## pseudomorphic Ru on fcc Co(100), 1 monolayer
r2SCAN+rVV10 results
vacuum level relative to the Fermi level: 5.23 eV
closest film–substrate contact to Co, first film layer: 2.60 angstrom
average Bader charge of the first-layer atoms: -0.13 e
magnitude of the Hirshfeld spin population N↑ − N↓ per atom in the top layer: 0.49 μB
ε_d − E_F (top layer): -1.79 eV

## the reaction H2* + F* → HF* + H* on Al-terminated Al3Ti(110)
harmonic transition-state theory on RPBE//rev-vdW-DF2 results
remark: the saddle has no imaginary mode on a rigid slab; DFT didn't follow the whole path
log10(k_f/s⁻¹) at 200 °C, per site at unit coverages: -4.8
log10(k_f/s⁻¹) at 300 °C, per site at unit coverages: -2.4
log10(k_f/s⁻¹) at 400 °C, per site at unit coverages: -0.7
log10 k_b (s⁻¹ per site, unit coverages) at 300 °C: 9.3

## SiCH3* + H* → CH4* + Si* on an Si-terminated Mo3Si(110) slab
RPBE//rev-vdW-DF2 results
E_a relative to separately adsorbed reactants: 1.83 eV

## SiF2CH3* → SiFCH3* + F* on W(110)
rev-vdW-DF2 results
Si-F bond length in the transition state (breaking bond): 2.45 angstrom
magnitude of the TS imaginary frequency with the slab atoms held fixed: 142 cm-1
q_ads(TS), net Bader charge: -0.78 e
ZPE difference between transition state and initial state: -0.03 eV

## densified a-SiO2, one CO molecule, most stable site in a single supercell, center 2.78 Å from the nearest unperturbed host atom, shortest guest–host distance d(C–O) = 2.68 Å, static
r2SCAN+rVV10 results
remark: the glass is a bond-switching model
molecular Bader charge: -0.02 e
intramolecular bond distance: 1.136 angstrom
maximum displacement d_max of any glass atom: 0.18 angstrom
glass strain energy: 0.08 eV

## 6-atom Al cluster on the bare GaN(10-10) surface, most stable structure located, not reacted with the substrate
r2SCAN+rVV10 results
remark: this method missed its lab check; a larger cell may hold a lower, longer shape; the flat form isn't level
binding energy per atom relative to isolated adatoms (positive = bound): 0.66 eV
energy to remove one atom from the cluster as an isolated adatom: 0.73 eV
E_form per atom (vs. bulk metal): -0.01 eV
cohesive energy per atom of the adsorbed cluster, including its bonding to the surface, vs. free atoms (positive = bound): 3.75 eV
fragmentation energy into adsorbed clusters of 4 and 2 atoms: 0.98 eV
fragmentation energy into adsorbed clusters of 3 and 3 atoms: 1.42 eV

## Sc-substituted polar orthorhombic Hf0.5Zr0.5O2 with Sc on 6.25% of cation sites and 1.56% of the O sites vacant to compensate it, uniform cation-plane-crossing switching path through Pbcm (oxygen crosses), (111) film, ε_biax = 0%, one quasirandom Hf15Zr15Sc2O63 cell
PBEsol results
remark: the same calculation in r2SCAN+rVV10 missed its lab check; real films switch at far lower fields
intrinsic coercive field from the maximum slope of the switching path, forward: 17.3 MV/cm
ideal coercive field from the steepest point of the switching energy profile, backward: 17.0 MV/cm

## wet-etch step in which aqueous OH⁻ breaks the Ga-P bond of the GaP cluster model Ga(OH)2(H2O)-PH2, hydrolysis in 1 M etchant with 6 extra explicit solvent waters
B3LYP-D4/C-PCM results
remark: this method missed its lab check; the metal has fewer neighbors than in many solids, so may react far more easily than its film; the metal may hold too few waters; ωB97M-V's barriers on metals are below measured ones
Gibbs energy change at 25 °C on going from the structure at the foot of the ωB97M-V barrier to the one at its top: 94.0 kJ/mol

## bare TiSi2(001) in the C54 phase, reaction C2H3O2* → C2H3O* + O* at a full inhibitor layer of acetic acid (bound by AcOH → C2H3O2* + H*; 3.2 per nm²), simulation cell cross-section 1.57 nm²
transition-state theory on r2SCAN+rVV10 results
remark: this method missed its lab check on layers' densities and losses; faster ways of decomposing weren't searched; no saddle was found; the product can fall back, so it assumes a further step that takes 1 s; the products may lie far above their lowest places; the slab has a lower form
log10 of the site-normalized net reaction rate in s⁻¹ at 150 °C, with competing channels neglected: -1.7
log10 of the site-normalized net reaction rate in s⁻¹ at 250 °C, with competing channels neglected: -1.4
log10 of the site-normalized net reaction rate in s⁻¹ at 350 °C, with competing channels neglected: -1.1
log10 of the site-normalized net reaction rate in s⁻¹ at 450 °C, with competing channels neglected: -1.0

## hydroxyl-covered wurtzite-type ZnO(0001) bearing 5.6 bridge-bonded OH groups per square nanometer, surface O atom (bonded to Zn, and to Zr of the adsorbate; accepting an H bond from O; 0.5 Å above the adsorbate-free surface's top heavy atom) beside the adsorbed product of the step O-H* + Zr(NMe2)4 → O-Zr(NMe2)3* + HNMe2, 0.92 nm⁻² coverage
r2SCAN+rVV10 results
remark: the slab has an unscreened polarization field; the product may have lower forms
O–Zn bond length: 1.94 angstrom
interatomic distance of the O-Zr bond (substrate to adsorbate): 1.88 angstrom
r(H···A) as hydrogen-bond acceptor from O–H: 2.01 angstrom

## the reaction 4 CoAl(s) + [Al(N(CH3)2)3]2(g) → 6 AlN(s) + 4 Co(s) + 3 C(s) + 9 CH4(g)
optB88-vdW//rev-vdW-DF2 results
remark: this method missed its lab check, putting depositions too far uphill
ΔE_rxn (electronic): -14.72 eV
free energy of reaction, ΔG_r, at 200 °C and a partial pressure of 1 bar for each gas: -20.23 eV
free energy of reaction, ΔG_r, at 300 °C and a partial pressure of 1 bar for each gas: -21.20 eV
free energy of reaction, ΔG_r, at 400 °C and a partial pressure of 1 bar for each gas: -22.15 eV

## Si-terminated bare CoSi2(111) surface (outermost trilayer Si-Co-Si), N atom (in C8H21N2Si; bonded to 2 C and Si, and to Si of the surface; one of 2 alike) of reacted SiH2(NEt2)2 (split into C8H21N2Si (on Co and Si) and H (on Co)), 0.91 nm⁻² coverage
r2SCAN ΔSCF on r2SCAN+rVV10 geometries results
remark: not checked against measurements; other products may be lower
core-level N 1s binding-energy shift (relative to N bonded to 2 C and Si in gaseous SiH2(NEt2)2, after adding the adsorbate-free surface's work function): 1.09 eV
initial-state part of the N 1s shift (relative to N bonded to 2 C and Si in gaseous SiH2(NEt2)2, after adding the adsorbate-free surface's work function): 3.60 eV
final-state (screening) part of the N 1s shift (relative to N bonded to 2 C and Si in gaseous SiH2(NEt2)2, after adding the adsorbate-free surface's work function): -2.51 eV

## SiO2 on polar GaN surfaces, O atom (bonded to 1 Si at 1.64 Å and 2 Ga at 1.94 to 2.10 Å; 0.6 Å into the amorphous SiO2 from the interface at the Ga face (0001) of GaN) in a stack
HSE06 ΔSCF results
remark: atoms' shifts narrowly missed their lab check; one small model of the interface
E_B − ⟨E_B⟩ for O 1s (average taken inside the amorphous SiO2): -0.69 eV

## star-C4 adsorbed on Mo(110), star-C4: three bare carbon atoms around a fourth
RPBE//rev-vdW-DF2 results
remark: the same calculation in rev-vdW-DF2 missed its lab check
formation energy with CH4(g) and H2(g) as reference states: 6.90 eV

## molecular O2 at an interstitial site in a-In-Zn-O (In:Zn atomic ratio 1:1), at a site beside a void where it rests at charge 0 as a triplet O2 molecule, with O bonded to In at 2.39 Å, and O bonded to In at 2.64 Å, Fermi level at the conduction band minimum, against O2 gas
DD-PBE0 results
remark: a learned potential made the glass; not checked against measurements, and a related check on crystals missed; without dispersion; one site in one model
energy required to form the defect in charge state 0: 1.66 eV
energy required to form the defect in charge state -1: 0.73 eV
energy required to form the defect in charge state -2: 0.05 eV

## amorphous In-Ga-Zn-O (In:Ga:Zn = 5:1:6), Zn atom (neighbours O at 1.95, 1.98 and 2.08 Å; H at 1.75 Å; nearest metal Zn at 2.80 Å; 1.75 Å from the defect) at interstitial H (charge -1; as H on metal; nearest metals Zn at 1.7 Å, Zn at 1.8 Å, Zn at 2.7 Å, Zn at 3.1 Å and Zn at 3.2 Å)
r2SCAN ΔSCF results
remark: not checked against measurements; a learned potential made the glass; usually not the lowest form at this charge; without the cell's charged background, about 0.2 eV higher per unit of positive charge
ΔBE(Zn 2p) relative to the Zn mean in the defect-free film: 0.05 eV

## transfer of one CH3CH(CH2)CH3 ligand from adsorbed Al(CH3CH(CH2)CH3)2Cl to the Al/Sc-terminated Al3Sc(111) surface to leave adsorbed Al(CH3CH(CH2)CH3)Cl
r2SCAN+rVV10//rev-vdW-DF2 results
remark: the same calculation in rev-vdW-DF2 missed its lab check
barrier height from the adsorbed reactant to the transition state: 0.64 eV
apparent activation barrier, referenced to the gas-phase reactant: -1.32 eV

## clean (0001) surface of ruthenium, reaction SiH3(NiPr2) → SiH2(NiPr2)* + H* (SiH3(NiPr2) = (diisopropylamino)silane) at a full inhibitor layer of (dimethylamino)trimethylsilane (bound by SiMe3(NMe2) → SiC5H14N* + ½ H2; 1.9 per nm²), less one molecule per cell,, 1.57 nm² slab cell, gas phase at 10 Pa
transition-state theory on rev-vdW-DF2//r2SCAN+rVV10 results
remark: not checked against measurements; an upper limit; with estimated vibrations
log10 of the site-normalized net reaction rate in s⁻¹ at 150 °C, with competing channels neglected: 4.3
log10 of the site-normalized net reaction rate in s⁻¹ at 250 °C, with competing channels neglected: 4.3
log10 of the site-normalized net reaction rate in s⁻¹ at 350 °C, with competing channels neglected: 4.3

## bare Co(0001), Cl atom (bonded to Mo, and to 2 Co of the surface; one of 2 alike) of intact adsorbed MoCl5, coverage 1.19 per nm²
PBEsol ΔSCF on r2SCAN+rVV10 geometries results
remark: its lab check passed, but had no case like this; at best metastable, as a reacted form is lower
Cl 2p3/2 binding energy (referenced to the Fermi level, calibrated to one measured line): 198.88 eV

## interstitial N at the metastable form of the coincidence interface of NiAl(110) with N-terminated wurtzite AlN(000-1), one solute atom per 0.93 nm², matched at 8:11 surface cells, rotated by 12.4°, AlN strained by 3.7% and -2.7%
RPBE results
remark: the same calculation in r2SCAN missed its lab check; an idealized interface, with no sites tried inside the AlN; the clean interface may be only metastable; the conductor would break within itself first; the fracture surfaces are metastable; includes a transfer of charge that parted faces wouldn't have
Rice-Wang strengthening energy per solute atom (positive = strengthening, negative = embrittling), solute remaining on the AlN surface: -0.92 eV

## amorphous Al2O3 with 7.2 OH per nm², reaction [C6H4N3]* + MoCl5 → Cl* + [C6H4N3]MoCl4 at a full inhibitor layer of benzotriazole (bound by benzotriazole + OH* → C6H4N3* + H2O; 3.6 per nm²), less one molecule per cell,, 1.11 nm² cell
optB88-vdW//r2SCAN+rVV10 results
remark: not checked against measurements; from a constrained structure, not a true saddle; one patch of a glass that a learned potential made; the slab has a lower form; the true top may be higher
E_TS − E(separated reactants): -0.11 eV
activation energy E_a referenced to the adsorbed state: 1.53 eV

## O vacancy with added F near the interface of SiO2 on the polar faces of 4H-SiC, 0.9 Å into a-SiO2 from interface 1, SiO2/4H-SiC(0001) (Si face)
TASK results
remark: one site in one model; the same calculation in HSE06 missed its lab check
+1/0 CTL referenced to the 4H-SiC VBM: 2.55 eV

## amorphous In-Ga-Zn-O (In:Ga:Zn = 2:1:1), O atom (bonded to 1 In, 1 Ga and 1 Zn; 3.40 Å from the defect) at interstitial H (charge -1; as H on metal; nearest metals Zn at 1.6 Å, In at 2.0 Å, In at 2.4 Å, Zn at 2.8 Å and Ga at 3.7 Å)
r2SCAN results
remark: not checked against measurements; a learned potential made the glass; usually not the lowest form at this charge; includes a lasting rearrangement of the glass; without the cell's charged background, about 0.2 eV higher per unit of positive charge; with the core hole its sign may differ
O 1s binding energy shift in the initial-state approximation, relative to the O mean in the pristine film: -0.47 eV
initial-state oxygen 1s core-electron binding energy minus that of the same atom without the defect: -0.03 eV

## gadolinium-doped wurtzite AlN (16.7% of cation sites), stress-free, Al40Gd8N48 SQS supercell, one configuration, monodomain
HSE06 results
remark: the same calculation in r2SCAN+rVV10 missed its lab check
piezoelectric coefficient d33: 8.3 pm/V
piezoelectric coefficient d31: -3.7 pm/V
piezoelectric coefficient d15: -4.3 pm/V
effective d33,f of a film clamped by its substrate, along c: 5.40 pm/V